First-principles data

Compound & Case & Functional & Remark & Result \\
\hline
amorphous InGaZnO4 with 6.9 OH per nm² & reaction O-H* + SiMe3(NMe2) → O-SiMe3* + HNMe2 (SiMe3(NMe2) = (dimethylamino)trimethylsilane), 1.16 nm² cell & r2SCAN+rVV10 & not checked against measurements; one patch of a glass that a learned potential made; the slab has a lower form & reaction energy to the adsorbed products, relative to the separated reactants -1.50 eV; ΔE$_{rxn}$ (separated reactants → separated products) -0.93 eV; desorption energy E$_{des}$ of the gas-phase product 0.56 eV \\
O* + NH* → N* + OH* on Mo(111) & - & optB88-vdW//rev-vdW-DF2 & not checked against measurements & reaction energy E$_{rxn}$, non-interacting separate adsorbates 0.23 eV \\
Al$_{2}$O$_{3}$(0001) (α phase, bare surface) & etch step *OH + *OH → *O + H2O(g) (H2O forming from OH and a neighbouring OH; once the site has reacted with 2 HCl), 1.37 nm^2 surface supercell & rev-vdW-DF2//r2SCAN+rVV10 & not checked against measurements; the initial surface may have a lower form & overall reaction energy to the desorbed products 2.53 eV; ΔE to the adsorbed final state, prior to desorption 1.35 eV \\
the reaction Ru(Me-amd)(CO)* → Ru(Me-amd)* + CO* on Ru(10-11) & Me-amd: N,N'-dimethylacetamidinate & r2SCAN+rVV10//rev-vdW-DF2 & this method puts whole depositions too far uphill; close to its periodic image, so may depend on the cell's size & reaction energy E$_{rxn}$, non-interacting separate adsorbates 0.09 eV \\